1. AlZn3Zr2 (R-3m), (0001) slab: DFT (r2SCAN) (remark: on the Zr side of (0001), next to Zr) barrier to splitting adsorbed NH3 in r2SCAN 0.93 eV, transition-state energy for splitting NH3 in r2SCAN -0.165 eV
2. Sc4As3S (Cmmm), (010) slab: DFT (r2SCAN) (remark: on the Sc2AsS side of (010), N next to Sc, H to As) barrier to splitting adsorbed NH3 in r2SCAN 1.61 eV, barrier to splitting gaseous NH3 in r2SCAN 0.64 eV, transition-state energy for splitting NH3 in r2SCAN 0.64 eV
3. Sc4As3Se (Cmmm), (010) slab: DFT (r2SCAN) (remark: on the ScAs side of (010), N next to Sc, H to As and Sc) barrier to splitting adsorbed NH3 in r2SCAN 1.69 eV, barrier to splitting gaseous NH3 in r2SCAN 0.64 eV, transition-state energy for splitting NH3 in r2SCAN 0.64 eV
4. Pb4Th5 (P63/mcm), (10-10) slab: DFT (r2SCAN) (remark: on (10−10), next to Th) barrier to splitting adsorbed NH3 in r2SCAN 0.92 eV, energy of NH3's fragments side by side in r2SCAN -1.97 eV, transition-state energy for splitting NH3 in r2SCAN -0.151 eV